Simulation summary

According to PET-MAD-S 1.6 (machine-learned potential), C4 Hf1 Ta3 (Pm-3m, cubic) has a formation energy of -0.83 eV per atom.
As measured, AgBr (Fm-3m) has a formation enthalpy of -100.4 kJ/mol (298.15 K). According to PBE+D3(BJ), rock-salt AgBr (Fm-3m) has a formation energy of -0.51 eV per atom.
According to PET-OMAD-S (machine-learned potential), BaAlSi (P-6m2) has a formation energy of -0.39 eV per atom.
According to PET-MAD-S 1.6 (machine-learned potential), Nb2InC MAX phase has a formation energy of -0.54 eV per atom.
At the PBEsol level, Ba1 Sn5 (P6/mmm, hexagonal) shows a formation energy of -0.27 eV per atom.
According to PET-OMAD-S (machine-learned potential), full-Heusler HfRh2In has a formation energy of -0.76 eV per atom.
According to PBEsol, Ti2RuCu (P4/mmm) has a formation energy of -0.39 eV per atom.
At the PBEsol level, Ge1 O8 Pb3 (Immm, orthorhombic) shows a formation energy of -1.08 eV per atom.
According to LDA, B2 N1 P1 (P-4m2, tetragonal) has a formation energy of -0.62 eV per atom.
At the PET-OMat-S+D3(BJ) (machine-learned potential) level, NbFeSb half-Heusler shows a formation energy of -0.37 eV per atom.
According to r2SCAN, Cl6 Li2 Pt1 (Fm-3m, cubic) has a formation energy of -1.09 eV per atom.
According to r2SCAN+SOC, Hf2 Mo1 N4 Ti1 (I4/mmm, tetragonal) (remark: doubtful: it includes the strain energy of another functional's geometry) has a formation energy of -1.47 eV per atom.
According to MACE-MPA-0 (machine-learned potential), TiSb2 (I4/mcm) has a formation energy of -0.40 eV per atom.
According to PET-MAD-S 1.6 (machine-learned potential), Ge1 Si1 (Imm2, orthorhombic) has a formation energy of 0.12 eV per atom.
According to r2SCAN, Ge2 Sr1 (P6/mmm, hexagonal) has a formation energy of -0.48 eV per atom.
At the PET-OMat-S (machine-learned potential) level, C3 Mo1 Ta2 (P-3m1, trigonal) shows a formation energy of -0.38 eV per atom.